DFT results

Task: estimate the LAK on r2SCAN geometries result for a Ga atom (neighbours O at 1.96, 1.97, 2.00 and 2.01 Å; H at 1.58 Å; nearest metal Zn at 2.93 Å; 1.58 Å from the defect) at interstitial H (charge -1; as H on metal; nearest metals Ga at 1.6 Å, In at 2.7 Å, Ga at 2.7 Å, Ga at 2.9 Å and Zn at 2.9 Å) in amorphous InGaZnO4 of low density (5.24 g/cm³) (remark: such values missed their lab check; a learned potential made the glass; usually not the lowest form at this charge).
Answer: quadrupole coupling C_Q of ⁷¹Ga -29.9 MHz and field-gradient asymmetry η 0.74